[DFT-PBEsol] AgCoHf4 (space group P4/mmm): density of states within about 0.2 eV of the Fermi energy = 0.608 states/eV per atom, spin polarization near E_F = -11.58 %, maximum site-projected spin moment = 0.528 Bohr magnetons
[r²SCAN+SOC] RuPtO4 (space group P21/c), (010) surface, 4.5 Å film: density of states within about 0.2 eV of the Fermi energy = 0.727 states/eV per atom
[r²SCAN+SOC] Ga2Ru2La2C (space group C2/m): density of states within about 0.2 eV of the Fermi energy = 0.470 states/eV per atom
[HSEsol] In2PdSr2 (space group C2/m), (010) facet, d_slab = 8.8 Å: density of states within about 0.2 eV of the Fermi energy = 0.530 states/eV per atom
[optPBE-vdW] FeAs4 (space group C2/m): density of states within about 0.2 eV of the Fermi energy = 0.112 states/eV per atom
[r²SCAN+SOC] AlRu3Sc2 (space group Cmmm), (100) facet, d_slab = 4.3 Å: density of states within about 0.2 eV of the Fermi energy = 1.234 states/eV per atom
[DFT-PBEsol] inverse trirutile V2WO6, (001) facet, d_slab = 4.3 Å: density of states within about 0.2 eV of the Fermi energy = 0.392 states/eV per atom, spin polarization near E_F = 48.86 %, maximum site-projected spin moment = 1.315 Bohr magnetons
[BEEF-vdW] Al2PdFe (space group P4/mmm): density of states within about 0.2 eV of the Fermi energy = 0.259 states/eV per atom, Fermi velocity averaged over the Fermi surface = 5.276 10⁵ m/s
[DFT-PBEsol] Ag2CuSbSe4 (space group I-42m), (100) surface, 14.3 Å film: density of states within about 0.2 eV of the Fermi energy = 0.433 states/eV per atom
[DFT-PBEsol] CoZrGe (space group Pnma), (001) facet, d_slab = 7.1 Å: density of states within about 0.2 eV of the Fermi energy = 1.020 states/eV per atom
[DFT-PBEsol] Al3Zn2NiY3 (space group P-62m), (10-10) facet, d_slab = 6.0 Å: density of states within about 0.2 eV of the Fermi energy = 0.974 states/eV per atom
[DFT-r2SCAN] Fe3RuTa2 (space group P63/mmc), (10-10) facet, d_slab = 8.2 Å: density of states within about 0.2 eV of the Fermi energy = 0.897 states/eV per atom, spin polarization near E_F = -2.72 %, maximum site-projected spin moment = 3.139 Bohr magnetons